Computed values

## LiBaBr3 in R-3c
r2SCAN+rVV10 results
ΔEf: -2.18 eV per atom

## ZrTaAlB6 in P-6m2, no. 187
DFT (r2SCAN) results
bulk modulus: 253 GPa

## PbHgF6 in Amm2, no. 38
DFT (r2SCAN) results
bulk modulus: 93 GPa

## Na2Pb2Si2O9 in Cmcm, no. 63
DFT (r2SCAN) results
atomic volume: 13.8 Å3/atom

## GdMgAu in P-62m, no. 189
DFT-PBE results
shear modulus μ: 20.3 GPa
Young modulus: 55 GPa

## Rb2CaFeF6 in Immm, start: r²SCAN
G₀W₀@r2SCAN results
G₀W₀(r²SCAN) bandgap: 4.92 eV
G0W0/r2SCAN lowest spin-allowed direct bandgap: 5.21 eV
spin splitting of the conduction band edge (r2SCAN+G0W0): 0.18 eV
exchange splitting of the valence band maximum from G₀W₀ on top of r²SCAN: 2.21 eV

## NaMo2O4 in Pnma, no. 62
r2SCAN+rVV10 results
atomic volume: 10.3 Å3/atom

## HfSiSe in P4/nmm, no. 129
r2SCAN+rVV10 results
total magnetic moment per atom: 0.00 μ_B/atom

## Zn(OH)2 in Cmc21
DFT (r2SCAN) results
theoretical minimum direct band gap: 2.78 eV

## CsTlCr2Cl6 in Cc, no. 9
r2SCAN+U+rVV10 results
min(E_non-FM) − EFM: -18 meV per magnetic atom

## LiGa2IBr6 in P1, no. 1
r2SCAN+rVV10 results
mass density: 3.74 g/cm3
cohesive energy (E_coh): 2.83 eV per atom

## LaCrO4Cl in C2/m, no. 12
DFT (r2SCAN) results
mass density: 3.79 g/cm3
ΔE vs. competing phases: -21 meV per atom
cohesive energy (E_coh): 5.44 eV per atom

## HSi2O3Cl in P3, no. 143
optB86b-vdW results
mass density: 1.84 g/cm3

## NaTaWO6 in P3, no. 143, no spin
DFT (r2SCAN) results
atomic volume: 13.2 Å3/atom

## U4Al2C3 in P4/mmm, no. 123
DFT-PBE results
total magnetic moment per atom: 0.00 μ_B/atom

## BiIrS in Pca21, no. 29, no spin
r2SCAN+rVV10 results
bulk modulus: 145 GPa